First-principles data

- unimolecular decomposition of the free GeH2Br2 cation to H + GeHBr2⁺: ωB97M-V//ωB97X-D3(BJ) (remark: not checked against measurements) D(0 K) 1.17 eV
- amorphous HfO2 with 6.7 OH per nm², reaction O-H* + HfCp(NMe2)3 → O-Hf(C5H5)(NMe2)2* + HNMe2 (HfCp(NMe2)3 = (cyclopentadienyl)tris(dimethylamido)hafnium) at a full inhibitor layer of 2,2,6,6-tetramethyl-3,5-heptanedione (enol) (bound by Hthd + OH* → C11H19O2* + H2O; 1.7 per nm²), 1.19 nm² cell, gas at 10 Pa: transition-state theory on HSE06-D3(BJ)//r²SCAN+rVV10 (remark: not checked against measurements; from a constrained structure, not a true saddle; one patch of a glass that a learned potential made; the final products' energy is unknown; with estimated vibrations) log10(r_net / s⁻¹) per site at 150 °C, competing reactions neglected -50.9, log10(r_net / s⁻¹) per site at 250 °C, competing reactions neglected -42.6, log10(r_net / s⁻¹) per site at 350 °C, competing reactions neglected -36.9
- an isolated pair of neutral Sr and Ru atoms, lowest electronic state found: scalar-relativistic r²SCAN (remark: the basis may hold a barely bound electron too tightly) energy gap between the two lowest electronic configurations found at 0.4 Å 0.71 eV
- Cl in place of one Al atom 2.5 Å below the Al/Sc-terminated Al3Sc(111) surface: RPBE on rescaled rev-vdW-DF2 geometries (remark: the same calculation in rev-vdW-DF2 missed its lab check on pure metals) substitutional formation energy E_f (μ_Cl from gaseous HCl minus 1/2 H2, μ_Al from bulk solid Al) 1.77 eV, energy change on moving the impurity to this site from an equivalent site 4.9 Å below the surface -0.32 eV
- gas-phase dissociative ionization e⁻ + GaMe2(SiMe3) → GaMe2⁺ + SiMe3 + 2 e⁻: r²SCAN-D4//ωB97X-D3(BJ) (remark: not checked against measurements) 0 K thermochemical threshold energy 8.75 eV
- F-terminated Si(110) (one F per surface Si atom), etch step (*Si)SiF3 + HF(g) → *SiH + SiF4(g) (HF breaking the last Si-Si back bond; once the site has reacted with 2 F2), periodic slab with a lateral area of 1.25 nm²: HSE06-D3(BJ)//r²SCAN+rVV10 with a CCSD(T) cluster correction (remark: r2SCAN+rVV10 missed its lab check on barriers; a higher saddle may lie on the way; a lower path may exist) forward barrier from the adsorbed state 2.07 eV, transition state energy ETS referenced to the free reactants 1.89 eV, ΔE_overall (maximum of later-state minus earlier-state energy, incl. desorption) 2.07 eV
- an isolated pair of neutral Rh and Cd atoms, lowest electronic state found, head-on collision, by centre-of-mass energy: scalar-relativistic r²SCAN (remark: not checked against measurements) turning-point distance for a collision energy of 1 eV 2.061 angstrom, turning-point distance for a collision energy of 3 eV 1.931 angstrom, turning-point distance for a collision energy of 10 eV 1.715 angstrom, turning-point distance for a collision energy of 30 eV 1.476 angstrom, turning-point distance for a collision energy of 100 eV 1.195 angstrom, turning-point distance for a collision energy of 300 eV 0.940 angstrom
- InGaZnO4 [P2/m], Al on Ga's site next to Zn on Ga's site, Ga and Zn ordered in rows, charge -1: r2SCAN meta-GGA (remark: such values missed their lab check) initial-state O 1s core-level binding energy shift relative to the pristine crystal for an atom 1.2 Å from the defect center -0.78 eV, initial-state O 1s core-level binding energy shift relative to the pristine crystal for an atom 1.4 Å from the defect center -1.12 eV, initial-state contribution to the O 1s XPS binding-energy shift from the pristine crystal, averaged over 4 atoms 2.7 Å from the defect centre -0.67 eV, initial-state O 1s core-level binding energy shift relative to the pristine crystal for an atom 3.3 Å from the defect center -0.60 eV, initial-state O 1s core-level binding energy shift relative to the pristine crystal for an atom 3.4 Å from the defect center -0.55 eV
- non-crystalline In–Ga–Zn oxide with [In]:[Ga]:[Zn] = 10:1:1, O atom (bonded to 3 In and 1 Zn; 3.69 Å from the defect) at an O vacancy holding one H (charge -1; as H on metal; the missing O was bonded to 3 In and 1 Zn; nearest metals In at 1.7 Å, In at 2.0 Å, In at 2.3 Å, In at 3.5 Å and In at 3.9 Å): LAK on r²SCAN geometries (remark: such values missed their lab check; a learned potential made the glass; it may ionize in a larger cell; metals trap two of the electrons, and in HSE06 such forms are almost never as stable as charge +1) ¹⁷O quadrupolar coupling constant C_Q 1.38 MHz
- free-standing (100) film of 3 cation layers cut from body-centred tetragonal (P42/mnm) AlN, Miller indices referred to a 5.3 × 5.3 × 3.1 Å cell, clean surface: PBEsol on r²SCAN+rVV10 geometries (remark: not checked against measurements) surface energy per unit area (mean of both faces) 1.65 J/m2, excess energy over wurtzite bulk (P63mc) 639.0 meV per cation, energy of the crystal that it was cut from relative to the bulk wurtzite (P63mc) phase 76.8 meV per cation, absolute value of the vacuum-level discontinuity across the film 0.00 eV
- a 5-atom Rh cluster on α-cristobalite SiO2(101) with 4.9 F per nm², lowest heaped or upright form: r²SCAN+rVV10 shortest intracluster Rh–Rh distance 2.36 angstrom, distance to the nearest surface F atom 2.22 angstrom, Σq_Bader over the cluster atoms 0.28 e, Hirshfeld net spin population N↑ − N↓ of the cluster 1.1 μ_B, adhesion energy from a single-point free-cluster reference at the supported geometry (positive if bound) 2.24 eV
- non-crystalline In–Ga–Zn oxide with [In]:[Ga]:[Zn] = 1:1:2, O atom (neighbours Ga at 1.91 Å (which has 4 O), Zn at 1.93 Å (3 O), Zn at 2.01 Å (4 O); 3.32 Å from the defect) at an O vacancy (charge +1; the missing O was bonded to 1 In, 1 Ga and 2 Zn; nearest metals Zn at 1.7 Å, Zn at 2.0 Å, In at 2.3 Å, Ga at 2.9 Å and Ga at 3.7 Å): LAK on r²SCAN geometries (remark: a learned potential made the glass; this form is never the stable one in HSE06) site-projected s spin magnetisation (PAW sphere) 0.004 electrons, p-projected spin density integrated over the atomic PAW sphere 0.043 electrons
- reaction CH2CC* + O* → CHCC* + OH* on the Ru(10-15) surface: rev-vdW-DF2 (remark: not checked against measurements) ΔEr (each adsorbed species calculated separately) 0.56 eV
- reaction Al(CH3CH(CH2)CH3)3* → Al(CH3CH(CH2)CH3)2* + CH3CH(CH2)CH3* on Al-terminated θ-CuAl2(001) precovered with 1.1 acac per nm², 1.83 nm² cell, acac: acetylacetonate: harmonic transition-state theory on rev-vdW-DF2 (remark: this method missed its lab check on clean surfaces' barriers; the surface itself rearranges; the barrier may be too high, as the path starts above the reactants' lowest state; the layer rearranges into a higher form than its reference, and a lower one may exist; may be too fast, as any rise to the separated fragments isn't counted) log10 of the forward rate coefficient in s⁻¹ at 200 °C 6.6, log10 of the forward rate coefficient in s⁻¹ at 300 °C 7.6, log10 of the forward rate coefficient in s⁻¹ at 400 °C 8.3
- Ga-substituted tetragonal MoSi2(110) (one Mo site, 4.6 Å below the Mo/Si-terminated surface): rev-vdW-DF2 (remark: this method missed its lab check on pure metals) Ga-on-Mo defect formation energy E_f (chemical potentials: gas-phase GaH3 − 3/2 H2 for Ga, elemental solid for Mo) 2.54 eV
- polar orthorhombic (Pca21) ZrO2 with Y on 6.25% of the cation sites, Sc on 6.25% of the cation sites and compensating vacancies on 3.12% of the O sites, stress-free, one quasi-random Zr28Y2Sc2O62 cell, uniform polarization reversal with oxygen crossing the cation planes, through Pbcm: r2SCAN meta-GGA (remark: not checked against measurements; a more distorted form of the stress-free polar phase is lower) polarization switching barrier 151.8 meV per formula unit, energy of the switched state relative to the initial state, with the dopant sites unchanged -1.4 meV per formula unit, spontaneous polarisation along c, taken as half the switched charge 71.0 μC cm⁻²
- vacancy-compensated Ba-doped Pca2₁ HfO2, Ba on 3.12% of cation sites and vacancies on 1.56% of O sites, (111) film with εxx = εyy = -3% in the film plane, one Hf31BaO63 SQS supercell, homogeneous reversal via space group Pbcm, O atoms traversing the cation planes: DFT (PBEsol) (remark: the same calculation in r2SCAN+rVV10 missed its lab check; real films switch at far lower fields) forward intrinsic coercive field (maximum-slope estimate from the switching path) 17.4 MV/cm, intrinsic coercive field for backward switching, from the steepest slope of the energy path 20.9 MV/cm
- SiBr2Cl on Si-terminated C54-TiSi2(111): RPBE//rev-vdW-DF2 (remark: the same calculation in rev-vdW-DF2 missed its lab check) formation energy with HCl(g), SiH4(g), HBr(g) and H2(g) as reference species -2.13 eV
- oxygen vacancy in amorphous indium–gallium oxide (In:Ga atomic ratio 2:1), 180-atom supercell, sample 5: HISS (remark: a learned potential made the glass; not checked against measurements; corrected for the glass's own relaxation) long-range Em from the lowest-energy site in the +2 charge state 1.11 eV
- rock salt Al0.67Sc0.33N with Lu on 4.17% of the cation sites, stress-free, one quasi-random Al30Sc16Lu2N48 cell: DFT-LDA (remark: not checked against measurements) cell length a 4.209 angstrom
- O3* dissociation to O2* + O* on O/Ir(111) with an initial coverage of 5.8 O atoms/nm², simulation cell of 1.03 nm² in the surface plane: harmonic transition-state theory on rev-vdW-DF2 (remark: this method missed its lab check on clean surfaces' barriers; an adsorbed state may be short-lived; it may split as it lands; no saddle was found on the path) log10 of the forward rate coefficient in s⁻¹ at 200 °C 13.0, log10 of the forward rate coefficient in s⁻¹ at 300 °C 13.0, log10 of the forward rate coefficient in s⁻¹ at 400 °C 13.1
- Cl_i defect in amorphous In-Zn oxide, cation ratio In:Zn = 2:1, charge -1, as a chloride ion, with Cl bonded to In at 2.60 Å, In at 2.81 Å, In at 2.86 Å, In at 2.86 Å: r2SCAN meta-GGA (remark: a learned potential made the glass) highest harmonic frequency from a partial Hessian of the defect atoms only 232 1/cm, net Bader charge of that chlorine atom -0.70 e
- H-elimination step cyclo[CCHCH(O)CHCHCH]* → cyclo[CCCH(O)CHCHCH]* + H* on an Mo(321) slab: rev-vdW-DF2 (remark: not checked against measurements) ΔEr (each adsorbed species calculated separately) -0.90 eV
- nitrogen-on-oxygen substitutional defect in amorphous indium-gallium-zinc oxide (In:Ga:Zn molar ratio of 4:2:3), Fermi energy set to the CBM, with respect to ½N2 and ½O2: DD-PBE0 (remark: a learned potential made the glass; not checked against measurements, and a related check on crystals missed) standard deviation of the formation energy over sites, charge state +1 0.31 eV, standard deviation of the formation energy over sites, charge state -1 0.33 eV
- O vacancy with added F near the interface of Al2O3 on Al0.25Ga0.75N(0001), 0.8 Å into amorphous Al2O3 from interface 1 (Ga face, (0001), of Al0.25Ga0.75N): HSE06 hybrid DFT (remark: one site in one model; a nearby site is lower; a lower state of another sort isn't counted; a lower structure may be missing; not checked against measurements) passivation energy referenced to molecular F2 (negative = exothermic, EF at mid-gap of Al0.25Ga0.75N) -5.07 eV, passivation reaction energy (negative if exothermic) from HF, releasing 1/2 H2 (Fermi level at mid-gap of Al0.25Ga0.75N) -2.17 eV
- bare W(110) slab, O atom (bonded to H and C, and to W of the surface) of intact adsorbed MeOH, adsorbed at an areal density of 0.88/nm²: r²SCAN ΔSCF on r²SCAN+rVV10 geometries (remark: not checked against measurements) core-level O 1s binding-energy shift (relative to O bonded to H and C in gaseous MeOH, after adding the adsorbate-free surface's work function) -0.63 eV, initial-state part of the O 1s shift (relative to O bonded to H and C in gaseous MeOH, after adding the adsorbate-free surface's work function) 2.91 eV, final-state (screening) part of the O 1s shift (relative to O bonded to H and C in gaseous MeOH, after adding the adsorbate-free surface's work function) -3.54 eV
- gaseous HfI3⁻, singlet, anion of: hafnium triiodide: B2GP-PLYP-D3(BJ)//ωB97X-D3(BJ) (remark: a ground state's spin is unsure) E(triplet) − E(singlet) 0.09 eV
- the second intermediate in the aqueous cleavage of the Ge-O bond of GeF3-OGe(OH)3 (a cluster model of GeO2) by HCl, 3 further explicit waters, etchant at 1 mol/L, its parts already together, associative path; at this point: adduct: ωB97M-V/SMD//B3LYP-D4 Ge–O(leaving group) Wiberg bond index 0.53, charge of the central Ge in Knizia's intrinsic atomic orbital scheme 1.68 e, IAO charge on the leaving O -0.89 e, Wiberg bond index of the newly formed Ge–Cl bond 0.72
- a shorted capacitor of tetragonal (P4mm) PbTiO3 (001) between RuO2-ended SrRuO3(001) electrodes, 21 cation planes thick, ending in PbO, cubic perovskite SrRuO3 strained to fit the film, abrupt single-domain model: TASK on r²SCAN+rVV10 geometries (remark: the same calculation in HSE06 missed its lab check; carriers spilled into the film in r2SCAN+rVV10, so barriers and fields reflect a pinned band edge, not the interface) electron injection barrier at the electrode from which the polarization points away 1.65 eV, electron SBH at the interface on the head side of the polarization vector 0.05 eV, p-type Schottky barrier with polarisation pointing away from the interface 0.86 eV, depth of the valence-band maximum below the electrode Fermi level (P toward the interface) 2.46 eV
- a 3-atom Al cluster on bare TiN(100), lowest form found, unreacted with the surface: r²SCAN+rVV10 (remark: this method missed its lab check) energy gain per atom on clustering of isolated adatoms (positive if clustering is favourable) 0.45 eV, energy cost of splitting off one atom as an isolated adatom 0.55 eV, formation energy per atom with respect to bulk metal 0.44 eV, average binding energy per atom of the supported cluster, free-atom reference (positive = bound) 3.30 eV
- bare NiAl(110) surface, surface Ni atom (bonded to 6 Al and 4 Ni, and to Al of the adsorbate; 0.2 Å below the adsorbate-free surface's top heavy atom) beside intact adsorbed AlMeCl2, adsorbed at an areal density of 1.08/nm²: r²SCAN on r²SCAN+rVV10 geometries net Bader charge of the nickel atom in the ground state -2.38 e, Bader atomic charge q(Ni) in the core-hole final state, hole charge counted -1.62 e
- isolated system of one neutral sodium atom and one neutral argon atom, lowest state identified, atoms colliding head-on, vs. initial relative kinetic energy: scalar-relativistic CCSD(T) (remark: not checked against measurements) turning-point distance for a collision energy of 1000 eV 0.3936 angstrom, turning-point distance for a collision energy of 3000 eV 0.2386 angstrom